Computed values

Ga dangling bond (backed by two As and one O) with an added Br near the Al2O3/cation-terminated In0.5Ga0.5As(001) interface, 0.4 Å into In0.5Ga0.5As from interface 1 (cation-terminated top (001) face of In0.5Ga0.5As, in contact with Al2O3) by r²SCAN (remark: one site in one model; shallow levels aren't counted; a lower structure may be missing) => stable charge state across the In0.5Ga0.5As band gap 0.00 e